Li4TaBiNb2O12 [R3], +1.5% uniaxial strain along [0001]; PBEsol; lattice constant a 5.154 Å; c-axis lattice parameter 28.22 Å; calculated density 6.104 g/cm³; avg. NN distance rNN 1.951 Å; shortest Li nearest-neighbour distance 1.958 Å; largest Li–ligand distance in the first coordination shell 2.255 Å